Computed values

When trigonal KFeMo₂O₈ (P3̄m1) is calculated with r2SCAN, the K0 is 40 GPa.
We ran r²SCAN+rVV10 on trigonal AgPbUCl₆ (P3̄) and found that its K0 is 48 GPa.
When tetragonal VNi₂Be (P4/mmm) is calculated with r2SCAN, the K0 is 213 GPa.
When orthorhombic sodium hydroxide is calculated with PBE, the K0 is 19 GPa.